Simulation summary

According to r2SCAN+rVV10, Th3P4-type Th3Sb4 has a bulk modulus B0 of 85 GPa. At the DFT (r2SCAN) level, Sr7CoRh8Te8O48 (P1) shows a bulk modulus B0 of 77 GPa. At the r2SCAN+rVV10 level, Sr2BiRuO6 (#12) shows a bulk modulus B0 of 140 GPa. According to DFT (r2SCAN), ThNiAl (#189) has a bulk modulus B0 of 109 GPa. At the DFT (r2SCAN) level, YAg2In (Fm-3m) shows a bulk modulus B0 of 85 GPa. According to r2SCAN+rVV10, Cd2Zn2TeSe3 (#5) has a bulk modulus B0 of 57 GPa. According to r2SCAN+rVV10, Y9Sb5O5 (P4/n) has a bulk modulus B0 of 88 GPa. According to DFT (r2SCAN), ordered W0.8125Mo0.1875 (#38) has a bulk modulus B0 of 311 GPa. According to r2SCAN+rVV10, 2H-AgCoO2 (P63/mmc) has a bulk modulus B0 of 195 GPa. According to DFT (r2SCAN), Mg7In2 (#162) has a bulk modulus B0 of 43 GPa. According to DFT (r2SCAN), CaIr4Zn8 (#139) has a bulk modulus B0 of 134 GPa. According to r2SCAN+rVV10, ZnGaAsS (#160) has a bulk modulus B0 of 76 GPa. According to DFT (r2SCAN), NdIr2B2 (#70) has a bulk modulus B0 of 204 GPa. According to DFT (PBEsol), BaPdBi (Pnma) has a bulk modulus B0 of 53 GPa. According to DFT (r2SCAN), Magnéli phase W10O29 has a bulk modulus B0 of 170 GPa. At the DFT (r2SCAN) level, Ru2Si (#62) shows a bulk modulus B0 of 281 GPa. According to r2SCAN+rVV10, In32GeP31 (#215) has a bulk modulus B0 of 70 GPa. At the r2SCAN+rVV10 level, Na5TlF8 (#71) shows a bulk modulus B0 of 32 GPa. At the DFT (r2SCAN) level, LaZrSb (#129) shows a bulk modulus B0 of 73 GPa. At the DFT (r2SCAN) level, Mg2CdSe3 (Cc) shows a bulk modulus B0 of 50 GPa. According to r2SCAN+rVV10, Ag4ZrSe4 (#121) has a bulk modulus B0 of 49 GPa. According to DFT (r2SCAN), Ni9O10 (#2) has a bulk modulus B0 of 196 GPa. According to r2SCAN+rVV10, ordered In0.5Al0.5N (#156) has a bulk modulus B0 of 171 GPa. According to DFT (r2SCAN), MgTiN2 (Pnma) has a bulk modulus B0 of 174 GPa.